With HSE06, we obtain for an N dangling bond (backed by two Si) near the interface of SiO2 on Si3N4 (model 2) (1.2 Å into the amorphous Si3N4 from interface 2) (remark: one site in one model; shallow levels aren't counted) a lowest-formation-energy charge state with the Fermi level at the valence band edge of amorphous Si3N4 of 1 e and a thermodynamically stable charge state for EF at the a-Si3N4 CBM of -1 e.